compound  symmetry  case  method  remark  formation energy [eV atom⁻¹]  measured
Ga<sub>3</sub>In<sub>3</sub>P<sub>5</sub>As  P3m1  -  PBE  -  -0.3  -
Ti<sub>2</sub>Pt  Immm  -  PBEsol  -  -0.3  -
BiSbSeTe<sub>2</sub>  P2<sub>1</sub>/m  -  MACE-MPA-0+D3(BJ) (machine-learned potential)  -  -0.3  -
NbHf<sub>2</sub>TiO<sub>8</sub>  P2  -  vdW-DF-cx  doubtful: it includes the strain energy of another functional's geometry  -3.3  -
HfSrSe<sub>6</sub>  -  two-dimensional crystal  PBEsol  -  -0.9  -
SnSiO4  P21  -  PBE  doubtful: it includes the strain energy of another functional's geometry  -2.0  -
ordered Ge<sub>0.5</sub>Sn<sub>2.5</sub>N<sub>4</sub>  F-43m  -  PBEsol  -  0.1  -
ordered K<sub>3</sub>P<sub>0.5</sub>As<sub>0.5</sub>  P-6m2  -  PET-OMat-S (machine-learned potential)  -  -0.3  -
Hf<sub>5</sub>CN<sub>4</sub>  R-3m  -  PBEsol  -  -1.8  -
PbZn4Se3Te2  R3m  -  PBE  doubtful: it includes the strain energy of another functional's geometry  -0.5  -
ordered Ga<sub>2</sub>S<sub>1.5</sub>Se<sub>1.5</sub>  P2/m  -  PBEsol+D3(BJ)  doubtful: it includes the strain energy of another functional's geometry  -0.5  -
Zr<sub>3</sub>SiO<sub>8</sub>  P4/mmm  -  PBE  doubtful: it includes the strain energy of another functional's geometry  -2.8  -
cubic perovskite SnPbO<sub>3</sub>  -  -  PBEsol  -  -1.5  -
W<sub>3</sub>GeSn<sub>5</sub>  Fmm2  -  PBEsol  doubtful: it includes the strain energy of another functional's geometry  0.3  -
SnCo<sub>3</sub>W<sub>3</sub>GeSi<sub>2</sub>  Pm  -  WC  doubtful: it includes the strain energy of another functional's geometry  0.0  -
ZrRu<sub>2</sub>PbO<sub>6</sub>  P4/mmm  -  r2SCAN  doubtful: it includes the strain energy of another functional's geometry  -1.4  -
Mg<sub>4</sub>EuSrSb<sub>4</sub>  P2/m  -  PET-OMat-S (machine-learned potential)  -  -0.7  -
MoTi<sub>2</sub>ZrN<sub>4</sub>  P4/mmm  -  MACE-MPA-0 (machine-learned potential)  -  -1.4  -
Co2PdNi3  P3m1  -  PBEsol  -  0.1  -
GeBi<sub>2</sub>Te<sub>4</sub>  I-4m2  -  PET-MAD-S 1.6 (machine-learned potential)  -  -0.1  GeBi2Te4 (R-3m): formation enthalpy = -0.2218 eV/atom (298 K, EMF)
Ni<sub>3</sub>Pt<sub>3</sub>CoMn  P-4m2  -  LDA  -  -0.1  -
HfZrTiTe6  P3m1  -  PET-OMat-S (machine-learned potential)  doubtful: it includes the strain energy of another functional's geometry  -0.8  -
ordered Sn<sub>0.25</sub>Ge<sub>0.75</sub>S  Cmmm  -  SevenNet-l3i5 (machine-learned potential)  -  -0.2  -
SnGe<sub>3</sub>Se<sub>3</sub>Te  Pm  -  SCAN  doubtful: it includes the strain energy of another functional's geometry  -0.2  -